Calculated properties

Task: estimate the PET-MAD-S 1.6+D3(BJ) (machine-learned potential) result for calcium dihydride (P4$_{2}$/nmc, tetragonal) (P = 16 GPa).
Answer: enthalpy relative to the P42/mnm structure -300.8 meV/atom